[BLYP] NbMo3C2N2 (space group Pm), -0.8% biaxial strain in the (010) plane: volume per atom = 10.9 Å3/atom
[PBE] TiSi2O6 (space group C222, #21), at a pressure of 12 GPa: volume per atom = 14.5 Å3/atom